Computed values

MnGaGe (No. 129), substitutional Co impurity at the Ge site, 1 in 8 by TASK -> DOS near EF (about ±0.4 eV) 0.392 states/eV per atom, spin polarization around the Fermi energy -25.92 %, total spin magnetic moment of the cell 26.74 Bohr magnetons, largest local spin magnetic moment μ_spin 3.401 Bohr magnetons